Calculated properties

HSE06 gives KNaSrCaI$_6$ [R3, No. 146] (uniaxial strain ε = +2% along [11$\bar{2}$0]) a computed direct band gap of 5.144 eV.

PET-OMat-S (machine-learned potential) predicts that MoPtGe [Pnma] has a Hill-averaged shear modulus G$_H$ of 47.16 GPa, a Hill-averaged Young's modulus of 131.1 GPa, a Poisson's ratio (Hill) of 0.390, a polycrystalline P-wave velocity of 4.492 km/s, a polycrystalline shear wave velocity of 1.907 km/s and a Debye temperature (elastic) of 257.3 K.

r2SCAN-L gives ReSTe [F-43m] (+3% biaxial strain in the (111) plane) a computed bandgap energy of 0.00 eV.

HSE06 gives KAlSeS [P1] a mean atomic volume of 29.3 A^3/atom.

mBEEF predicts that CuTi2Sb3 [P-4m2] (+3.6% shear strain between [100] and [001]) has a computed bandgap energy of 0.00 eV.

vdW-DF3-opt1 gives AuCu$_2$Li [I$\bar{4}$m2, No. 119] ((110) biaxial strain, ε = +1.6%) a N(E) within ~0.2 eV of E$_F$ of 0.260 states/eV per atom, a ⟨v$_F$⟩ of 9.861 10⁵ m/s, a ΔE vs. the undeformed cell of 3.285 meV per atom and a mean in-plane normal stress in the tension-positive convention of 3.167 GPa.

LDA gives Sr$_2$SeI$_2$ [R$\bar{3}$m, No. 166] (using the Sr$_2$TeI$_2$ cell parameters) a bulk modulus of 10 GPa.

r2SCAN gives L12 PtNi$_3$ ([110], [001] shear strain component = +1.2%) a mean NN distance of 2.552 Å, a minimum first-shell distance around Pt of 2.552 Å and a maximum distance from Pt to its first-shell neighbors of 2.573 Å.

LDA predicts that Co$_5$Ni$_3$ [Cmmm, No. 65] has a net spin moment of 1.23 Bohr magnetons per atom.

r2SCAN predicts that D022 trinickel aluminide has a polycrystalline P-wave velocity of 6.238 km/s, a polycrystalline shear wave velocity of 3.073 km/s and a Debye temperature (elastic) of 461.9 K. Experimentally, Ni3Al (Pm-3m) has a Debye temperature of 391 K (calorimetric, specific heat).

r2SCAN+D3(BJ)-ATM predicts that C$_2$H$_6$S$_2$ [P2$_1$2$_1$2$_1$, No. 19] ([100], [010] shear strain component = +1.5%) has a directional harmonic mean hole mass ⟨1/m$_h$*⟩⁻¹ of 3.667 m₀.

PBEsol gives V$_6$Cr$_5$Al [Immm, No. 71] a mean atomic volume of 12.2 A^3/atom.

rVV10 predicts that C$_{18}$H$_8$N$_4$O$_2$ [C2/m, No. 12] (uniaxial strain ε = +1% along [100]) has a ΔE vs. the undeformed cell of 0.040 meV per atom and an applied uniaxial stress (σ > 0 for tension) of 0.081 GPa.

r2SCAN+D3(BJ) gives PSF$_3$ (thiophosphoryl trifluoride) [Pmn2$_1$, No. 31] an electron effective mass of 0.63 m₀.

HSE06 gives ScAgZn$_2$ [Fm$\bar{3}$m, No. 225] a N(E) within ~0.2 eV of E$_F$ of 0.286 states/eV per atom and a ⟨v$_F$⟩ of 7.430 10⁵ m/s.

SevenNet-l3i5 (machine-learned potential) gives tetragonal Ba2TcS4 [I4/mmm, #139] a bulk modulus of 54 GPa.

TASK predicts that BaIn$_2$O$_4$ [R$\bar{3}$m, No. 166] (using the BaBi$_2$O$_4$ cell parameters) (remark: doubtful) has a directional harmonic mean hole mass ⟨1/m$_h$*⟩⁻¹ of 3.798 m₀.

PBEsol gives RbCo$_2$Se$_2$ [I4/mmm, No. 139] (using the CsCo$_2$Se$_2$ cell parameters) a mean NN distance of 2.565 Å and an average of the 20 shortest interatomic distances from the Rb site of 3.794 Å.

PBEsol gives SiSn [F$\bar{4}$3m, No. 216] ((111) plane strained biaxially by +1.5%, remaining dimensions unchanged) a computed bandgap energy of 0.17 eV.

HSE06 predicts that ZnAc2O4 [I4/mmm] (+1% biaxial strain in the (001) plane, other dimensions held) has a computed direct band gap of 4.420 eV, a ΔE vs. the undeformed cell of 2.668 meV per atom and a mean in-plane normal stress in the tension-positive convention of 3.082 GPa.

HSEsol predicts that L10 AuCu [P4/mmm] (+0.8% uniaxial strain along [110]) has a computed bandgap energy of 0.00 eV.

BLYP predicts that TaNb$_2$W$_4$Cu [R$\bar{3}$m, No. 166] (remark: doubtful: it includes the strain energy of another functional's geometry) has a formation energy per atom of 0.13 eV atom⁻¹.

r2SCAN predicts that Fe$_5$MnPd$_4$ [Cmmm, No. 65] has a net spin moment of 2.03 Bohr magnetons per atom.

r2SCAN gives Au$_4$CuIn$_5$ [P3m1, No. 156] a formation energy per atom of -0.11 eV atom⁻¹.